Computed values

crystal & space group & method & result \\
\hline
Sr₂Pd₃Si₂ & C2/m & r2SCAN & palladium 4d occupation number per atom 9.4; band center ε_4d − EF of occupied Pd states -3.41 eV; silicon 3p occupation number per atom 3.2; band center ε_3p − EF of occupied Si states -2.87 eV \\
Rb₂PuCl₆ & Cmc2₁ & r2SCAN+U & rubidium 4p occupation number per atom 6.0; occupied Rb 4p band center relative to the valence band maximum -9.02 eV; plutonium 6d occupation number per atom 2.3; plutonium 5f occupation number per atom 4.8; occupied Pu 5f band center relative to the valence band maximum -1.52 eV; chlorine 3p occupation number per atom 5.4 \\
NpPuO₄ & R-3m & r2SCAN+U & neptunium 6d occupation number per atom 1.4; occupied Np 6d band center relative to the valence band maximum -4.33 eV; neptunium 5f occupation number per atom 3.7; occupied Np 5f band center relative to the valence band maximum -1.18 eV; plutonium 6d occupation number per atom 1.3; occupied Pu 6d band center relative to the valence band maximum -4.27 eV \\
Ca₄Ag₂ZnGa & R-3m & r2SCAN & silver 4d occupation number per atom 9.9; band center ε_4d − EF of occupied Ag states -4.88 eV; zinc 3d occupation number per atom 10; band center ε_3d − EF of occupied Zn states -7.36 eV; gallium 4s occupation number per atom 1.7; band center ε_4s − EF of occupied Ga states -5.70 eV \\
Pd₂NiAl & Fm-3m & r2SCAN & palladium 4d occupation number per atom 9.4; band center ε_4d − EF of occupied Pd states -3.66 eV; nickel 3d occupation number per atom 8.9; band center ε_3d − EF of occupied Ni states -1.14 eV; aluminum 3p occupation number per atom 2.2; band center ε_3p − EF of occupied Al states -4.01 eV \\
Y₂MnSnO₆ & R3 & r2SCAN+U & yttrium 4d occupation number per atom 1.2; occupied Y 4d band center relative to the valence band maximum -3.77 eV; manganese 3d occupation number per atom 5.2; occupied Mn 3d band center relative to the valence band maximum -2.31 eV; tin 5s occupation number per atom 0.6; occupied Sn 5s band center relative to the valence band maximum -7.36 eV \\
LaMg₅Rh₂ & Immm & r2SCAN & lanthanum 5d occupation number per atom 2.4; band center ε_5d − EF of occupied La states -2.04 eV; lanthanum 4f occupation number per atom 0.2; band center ε_4f − EF of occupied La states -1.54 eV; rhodium 4d occupation number per atom 8.9; band center ε_4d − EF of occupied Rh states -2.24 eV \\
CaPdZn₂Ge & Imm2 & r2SCAN & palladium 4d occupation number per atom 9.5; band center ε_4d − EF of occupied Pd states -3.22 eV; zinc 3d occupation number per atom 10; band center ε_3d − EF of occupied Zn states -7.47 eV; germanium 4s occupation number per atom 1.7; band center ε_4s − EF of occupied Ge states -8.76 eV \\
Eu₂(CN₂)Cl₂ & C2/m & r2SCAN & europium 5d occupation number per atom 0.9; occupied Eu 5d band center relative to the valence band maximum -6.14 eV; europium 4f occupation number per atom 7.0; occupied Eu 4f band center relative to the valence band maximum -0.19 eV; carbon 2p occupation number per atom 1.9; occupied C 2p band center relative to the valence band maximum -7.73 eV \\
Pd₃Ag₂Ga & Cmmm & r2SCAN & palladium 4d occupation number per atom 9.4; band center ε_4d − EF of occupied Pd states -2.79 eV; silver 4d occupation number per atom 9.8; band center ε_4d − EF of occupied Ag states -4.48 eV; gallium 4s occupation number per atom 1.2; band center ε_4s − EF of occupied Ga states -7.13 eV \\
C₁₈H₁₇ClN₂O₂ & P-1 & r2SCAN+rVV10 & carbon 2p occupation number per atom 2.7; occupied C 2p band center relative to the valence band maximum -5.54 eV; hydrogen 1s occupation number per atom 0.7; occupied H 1s band center relative to the valence band maximum -6.29 eV; oxygen 2p occupation number per atom 4.3; occupied O 2p band center relative to the valence band maximum -4.76 eV \\
TiRhCuIn & F-43m & r2SCAN & indium 5s occupation number per atom 1.2; band center ε_5s − EF of occupied In states -6.73 eV; indium 5p occupation number per atom 2.6; band center ε_5p − EF of occupied In states -3.30 eV \\
Nd₃Bi₇ & Immm & r2SCAN+rVV10 & neodymium 5d occupation number per atom 2.2; band center ε_5d − EF of occupied Nd states -1.79 eV; bismuth 6s occupation number per atom 1.8; band center ε_6s − EF of occupied Bi states -10.49 eV; bismuth 6p occupation number per atom 3.3; band center ε_6p − EF of occupied Bi states -2.09 eV \\
MnCu₁₂Ga₃ & P4/mmm & r2SCAN & gallium 4p occupation number per atom 2.8; band center ε_4p − EF of occupied Ga states -4.09 eV \\
Cu(AsF₆)F & Imma & r2SCAN & fluorine 2p occupation number per atom 5.6; occupied F 2p band center relative to the valence band maximum -3.94 eV \\
C₁₂H₉NO₃S₂ & P-1 & r2SCAN+rVV10 & carbon 2p occupation number per atom 2.6; occupied C 2p band center relative to the valence band maximum -5.80 eV; hydrogen 1s occupation number per atom 0.6; occupied H 1s band center relative to the valence band maximum -6.16 eV; oxygen 2p occupation number per atom 4.1; occupied O 2p band center relative to the valence band maximum -5.31 eV \\